Simulation summary

| Formula | Space group | Case | Theory | Remark | Magnetic moment per atom [μ_B/atom] |
|---|---|---|---|---|---|
| RbFe2As2 | I4/mmm | (101) surface, 3.6 Å film | DFT-PBE | - | 0.87 |
| CaFe₂P₂ | - | film with its surfaces parallel to the (101) planes, about 7 Å thick, with As for the outermost P | DFT (r2SCAN) | - | 0.88 |
| cubic CaMn₂Se₄ | No. 227 | - | DFT-PBEsol | not the ground state | 1.14 |
| rhombohedral GdEuO₂ | No. 160 | (11-20) slab, 7.7 Å film | DFT-PBE | - | 3.50 |
| tetragonal Sr₂TiRuO₆ | No. 123 | - | DFT (r2SCAN) | - | 0.20 |
| rhombohedral ReAg₂Cl₆ | No. 148 | 2D sheet, 2 layers | DFT (LDA) | - | 0.33 |
| GdPt₃ | - | film with its surfaces parallel to the (111) planes, about 9 Å thick, with Zr for the outermost Gd | DFT (r2SCAN) | - | 0.89 |
| tetragonal MnAl (manganese aluminum) | No. 123 | - | DFT-PBEsol | - | 1.14 |